When a Be$_\text{C}$ center in 4H-CSi in P6$_3$mc (Wyckoff 2a site with 4 Si neighbours, mean distance 1.89 Å, under the most favourable growth conditions, Δμ_Be = -0.13 eV and Δμ_C = -0.59 eV relative to the elemental phases) is calculated with r²SCAN with HSE06 band edges (remark: not checked against measurements), the formation energy with Fermi level at valence band top (charge +2) is 3.17 eV, the formation energy with Fermi level at valence band top (charge +1) is 4.14 eV, the formation energy with Fermi level at valence band top (charge 0) is 5.37 eV, the formation energy with Fermi level at valence band top (charge -1) is 7.18 eV, the formation energy with Fermi level at valence band top (charge -2) is 9.59 eV and the formation energy with Fermi level in mid gap is 5.37 eV.
When a Cr$_\text{Si}$ center in alpha-N$_4$Si$_3$ (Wyckoff position 6c, coordinated by 4 N at an average distance of 1.74 Å) is calculated with r²SCAN with HSE06 band edges (remark: such peaks were too low in GaN; this method missed its lab check on levels), the emission peak if radiative (hole capture at charge -1) is 2.57 eV.
When the gas-phase reaction Al(EtCp)I2 → Al(CH3)I2 + cyclo[C(CH2)CHCHCHCH] is calculated with PBE0-D3(BJ) (remark: not checked against measurements), the reaction enthalpy at 298 K is 175.4 kJ/mol and the reaction entropy at 298 K and 1 bar is 194 J/(mol K).
When a Ge$_\text{N}$ center in α-GaN (overall spin moment 0 μB when the defect charge is +5, 1 μB when it is +4, metastable arrangement when it is +5) is calculated with HISS + one-dimensional multiphonon theory with HSE06 coupling (remark: it has rearranged away from the named sites; the same atoms are lower as another defect; one charge is never the lowest (negative U); an unsure charge correction; the repulsion is overstated; such values missed their lab check badly, and real capture can be far faster), the direct multiphonon capture cross-section at 300 K (hole capture at charge +4) is 1.7e-24 cm².
When an O atom (bonded to 2 In, 1 Ga and 1 Zn at 1.86 to 2.29 Å) in amorphous In-Ga-Zn oxide (In:Ga:Zn = 3:1:1) (defect-free, quenched sample 1) is calculated with HSE06 on r²SCAN geometries (remark: such values missed their lab check; a learned potential made the glass; the sign means little, as η is near 1), the quadrupole coupling C_Q of ¹⁷O is -3.24 MHz.
When a free-standing HfO$_2$ slab (parent phase: tetragonal P42/nmc, orientation: (101), cation layers: 6) (hkl for a 3.6 × 3.6 × 5.2 Å cell, adsorbate-free, 1 Hf → Ca substitution + 1 O vacancy per 45 Å² cell, Ca in cation layer 2 (surface = 1)) is calculated with r²SCAN on r²SCAN+rVV10 geometries (remark: not checked against measurements; the doped film is only metastable), the solution energy (taking up rock-salt CaO and giving off monoclinic HfO2) is -0.982 eV per Ca and the change on doping in the vacuum-level step (face near the dopants minus far face) is -0.89 eV.
We ran r²SCAN+rVV10 on SiH3(NMe2) adsorbed on bare α-MoO3(010) (molecularly adsorbed at 0.77 per nm²) (remark: not checked against measurements; the gap nearly closes, so it's sensitive to the cell and method; at best metastable, as a reacted form is lower in r2SCAN+rVV10) and found that its adsorption energy (negative if bound) is -0.52 eV.
We ran r²SCAN-D4//ωB97X-D3(BJ) on the IrClF$_5$···Al(CH$_3$)$_2$F product complex formed by gas-phase ligand exchange between IrF$_6$ and Al(CH$_3$)$_2$Cl (quartet spin state) (remark: not checked against measurements; strong spin-orbit coupling is left out) and found that its enthalpy at 298 K relative to the separated reactants is -246.0 kJ/mol.
When one triplet O2 molecule in phosphorus-doped oxide (PSG) with 1 P per 8 Si (Si$_{32}$P$_4$O$_{74}$ cell) (deepest energy well in a single cell, centered 2.73 Å from the closest atom of the undisturbed matrix, with a closest O–O contact of 2.78 Å) is calculated with rev-vdW-DF2 on r²SCAN+rVV10 geometries (remark: not checked against measurements; the glass is a bond-switching model; the search can miss sites where the gas takes an electron or reacts), the solution energy (from the free gas, negative if bound) is -0.17 eV.
When SiH$_2$OH(ads) → SiHOH(ads) + H(ads) on Si-terminated tetragonal MoSi$_2$(112) is calculated with rev-vdW-DF2 (remark: this method missed its lab check; the barrier may be too low, as DFT didn't follow the whole path), the activation barrier from the adsorbed reactant is 0.68 eV.
When oxygen vacancy in amorphous In$_2$O$_3$ (averaged over samples) is calculated with HSE06 (relaxed in HSE06) (remark: a learned potential made the glass; not checked against measurements), the long-range migration barrier from the deepest site (charge +2) is 1.15 eV.
When NiAs-type PbPt (monocrystalline with (11$\bar{2}$0) top facet, current flow along [0001], zero surface specularity) is calculated with r²SCAN + a Boltzmann size-effect model (remark: not checked against measurements; its bulk resistivity comes from a calculation that missed its lab check), the square-wire resistivity at 295 K (5 nm wide) is 76.2 μΩ cm, the square-wire resistivity at 295 K (10 nm wide) is 51.1 μΩ cm and the square-wire resistivity at 295 K (20 nm wide) is 38.4 μΩ cm.
We ran ωB97M-V/SMD//B3LYP-D4 on water attack on cluster-modeled SiGe (GeHF$_2$-SiH$_3$) with Ge-Si bond rupture in aqueous solution (pure water, 3 explicit water molecules added, via the associative pathway) (remark: this method missed its lab check; ωB97M-V's barriers for Ge and SiGe are far above those from measured etch rates) and found that its Gibbs energy barrier at 25 °C (largest rise from the reactants or any minimum reached first) is 165.8 kJ/mol and its log10 of the Eyring rate per bond in s⁻¹ (25 °C, in pure water) is -16.2.
When HF/Ru(10$\bar{1}$0), clean surface (molecularly adsorbed at 1.09 per nm²) is calculated with r²SCAN+rVV10, the net Bader charge on the adsorbate is -0.06 e and the work function change on adsorption is 0.04 eV.
When the reaction O-H* + ZrCl4 → O-ZrCl3* + HCl (first ligand exchange) on hydroxylated α-Al$_2$O$_3$(0001) with 15.3 bridging OH/nm² (in-plane supercell area 1.37 nm²) is calculated with rev-vdW-DF2//r²SCAN+rVV10 (remark: r2SCAN+rVV10 missed its lab check on barriers; other bonds change too), the reverse barrier (from the adsorbed products) is 0.84 eV.
We ran r²SCAN+rVV10 on CF2 adsorbed on fluorinated rutile TiO2(110), with 5.2 terminal F and 5.2 bridging F per nm² (coverage 0.87 per nm², intact) (remark: the surface is metastable, as it has a lower form; at best metastable, as a reacted form is lower in r2SCAN+rVV10) and found that its deformation energy of the surface is 0.81 eV, its deformation energy of the adsorbate is 0.10 eV, its interaction energy of the deformed adsorbate and surface is -1.24 eV, its nonlocal dispersion term of the adsorption energy is -0.21 eV, its zero-point energy change on adsorption is 0.10 eV and its highest harmonic wavenumber of the adsorbate is 1336 cm-1.